Mn3IrGe (No. 19) by GGA-PBE -> net moment 0.00 μB/atom
Mn3Co3Pt2 (No. 99) by r²SCAN (remark: not the ground state) -> net moment 2.26 μB/atom